When Mn at the Σ11(332)[1-10] STGB in bcc Mo (sitting substitutionally on Mo positions, solute excess counted as 4.3 solute atoms per nm²) is calculated with GGA-PBEsol (remark: the functionals differ on the solute's moment), the moment on the Mn solute atom is 0.00 μB.